With HSE06-D3(BJ)//r²SCAN+rVV10, we obtain for the reaction In-O-H* + SiMe3(NMe2) → In-O-SiMe3* + HNMe2 (next cycle's ligand exchange; following O-H* + InMe3 → O-InMe2* + CH4 and then O-InMe2* + H2O → O-InMe(OH)* + CH4 and then O-InMe(OH)* + H2O → O-In(OH)2* + CH4; the grafted In is bonded to one O and one OH of the surface) on (101) face of α-cristobalite (SiO2) bearing 4.9 single silanols (≡Si–OH) per square nanometre (calculated in a cell of 1.63 square nanometers) (remark: r2SCAN+rVV10 missed its lab check on barriers; a higher saddle may lie on the way; a lower path may exist; the saddle covers only a later part of the step; the starting surface has a lower form) an activation energy from the adsorbed state of 0.73 eV, an energy of the transition state with respect to the infinitely separated reactants of -0.18 eV and an overall activation energy (maximum energy increase from any state to any later state, including desorption) of 0.90 eV.